First-principles data

tetragonal MgTiNi2Bi2 [I-42d, #122], at 300 K by r2SCAN → phononic part of the thermal conductivity for heat flow along the crystallographic a axis 7.0 W/mK, LTC along the b-axis 7.0 W/mK, lattice thermal conductivity along the c axis 6.6 W/mK
TlTmSe2 [R-3m], at 600 K by r²SCAN+rVV10 → phononic part of the thermal conductivity 0.75 W/mK, isotopically pure lattice thermal conductivity 0.75 W/mK, κL at 100 nm grain size 0.64 W/mK, thermal diffusivity α (lattice only) 0.50 mm²/s, CV per unit volume 1.49 MJ/(m³ K), heat-capacity-weighted anharmonic phonon linewidth as a percentage of frequency 6.9
orthorhombic CaLaGaO4 [Pnma, #62], at 600 K by r2SCAN → phononic part of the thermal conductivity 3.4 W/mK, isotopically pure lattice thermal conductivity 3.4 W/mK, κL at 100 nm grain size 2.5 W/mK, thermal diffusivity α (lattice only) 1.3 mm²/s, CV per unit volume 2.52 MJ/(m³ K), heat-capacity-weighted anharmonic phonon linewidth as a percentage of frequency 3.5
monoclinic CaCr2Se4 [P2/m, #10], at 300 K by r2SCAN → phononic part of the thermal conductivity for heat flow along the crystallographic a axis 7.2 W/mK, LTC along the b-axis 9.3 W/mK, lattice thermal conductivity along the c axis 4.3 W/mK
monoclinic Sr3CaCu2O6 [Cm, #8], at 300 K by r2SCAN → phononic part of the thermal conductivity for heat flow along the crystallographic a axis 5.6 W/mK, LTC along the b-axis 6.7 W/mK, lattice thermal conductivity along the c axis 4.6 W/mK
hexagonal AlSe [P6_3mc, #186], at 300 K by r²SCAN+rVV10 → phononic part of the thermal conductivity for heat flow along the crystallographic a axis 35 W/mK, LTC along the b-axis 35 W/mK, lattice thermal conductivity along the c axis 1.5 W/mK
LiCaBi [Pnma], at 600 K by r²SCAN+rVV10 → phononic part of the thermal conductivity for heat flow along the crystallographic a axis 1.7 W/mK, LTC along the b-axis 1.6 W/mK, lattice thermal conductivity along the c axis 1.2 W/mK
monoclinic Y2MoO6, at 300 K by r2SCAN → phononic part of the thermal conductivity 3.0 W/mK, isotopically pure lattice thermal conductivity 3.0 W/mK, κL at 100 nm grain size 2.5 W/mK, thermal diffusivity α (lattice only) 1.2 mm²/s, CV per unit volume 2.48 MJ/(m³ K), heat-capacity-weighted anharmonic phonon linewidth as a percentage of frequency 2.4